First-principles data

rev-vdW-DF2 run on CHC(O)CHCO/Ru(10-11) adsorption system finished: q_Bader(ads) = -1.42 e, work function shift on adsorption at 1 adsorbate per 0.93 nm² = -0.26 eV, highest harmonic vibrational frequency of the adsorbate = 3063 cm-1
ωB97M-V//ωB97X-D3(BJ) run on gas-phase dissociation borazine⁺ → H5B3N3 (SMILES [B]1NBNBN1) + H⁺ (remark: not checked against measurements) finished: dissociation energy at 0 K = 8.17 eV